DFT results

[r2SCAN meta-GGA] Sc2O2Te (space group I4/mmm): density = 5.11 g/cm³, energy relative to competing phases = 47 meV atom⁻¹, cohesive energy per atom = 6.21 eV atom⁻¹
[r2SCAN meta-GGA] Si2O3Cl2 (space group I213): density = 1.87 g/cm³, cohesive energy per atom = 5.37 eV atom⁻¹
[r2SCAN meta-GGA] GaTi3Ge3TaO16 (space group Cmmm): density = 5.94 g/cm³, energy relative to competing phases = 29 meV atom⁻¹, cohesive energy per atom = 5.99 eV atom⁻¹
[r2SCAN+rVV10] β-MnS: density = 3.45 g/cm³, energy relative to competing phases = -66 meV atom⁻¹, cohesive energy per atom = 4.37 eV atom⁻¹; vs measured: density 3.289 g/cm³ (β); MnS (phase not stated): cohesive energy 185 kcal/mol (four-coordinate structure)
[r2SCAN meta-GGA] ScHf4C5 (space group I4/m): density = 10.87 g/cm³, energy relative to competing phases = 32 meV atom⁻¹, cohesive energy per atom = 7.75 eV atom⁻¹, DOS at E_F = 0.25 per eV per atom
[r2SCAN meta-GGA] chalcopyrite CuBS2: density = 4.08 g/cm³, energy relative to competing phases = -15 meV atom⁻¹
[r2SCAN meta-GGA] Be2ScTaO6 (space group R-3): density = 5.64 g/cm³, energy relative to competing phases = 122 meV atom⁻¹, cohesive energy per atom = 6.82 eV atom⁻¹
[r2SCAN meta-GGA] Nb2CuZn5 (space group P4/mmm): density = 8.16 g/cm³, energy relative to competing phases = 91 meV atom⁻¹, cohesive energy per atom = 3.13 eV atom⁻¹, DOS at E_F = 0.53 per eV per atom
[r2SCAN meta-GGA] Zr3Pd (space group Cmcm): density = 7.45 g/cm³, energy relative to competing phases = 25 meV atom⁻¹, cohesive energy per atom = 5.64 eV atom⁻¹, DOS at E_F = 1.04 per eV per atom
[r2SCAN meta-GGA] LiCoO2 (space group Fd-3m): density = 5.14 g/cm³, energy relative to competing phases = -51 meV atom⁻¹, cohesive energy per atom = 4.75 eV atom⁻¹; vs measured: LiCoO2 (layered rhombohedral, R-3m): density 5.05 g/cm³
[DFT (PBEsol)] Pt3Ge2 (space group P-3m1): density = 14.45 g/cm³, energy relative to competing phases = 121 meV atom⁻¹, DOS at E_F = 0.39 per eV per atom
[r2SCAN+rVV10] AgSi2P3 (space group Cc): density = 3.70 g/cm³, energy relative to competing phases = 8 meV atom⁻¹, cohesive energy per atom = 4.05 eV atom⁻¹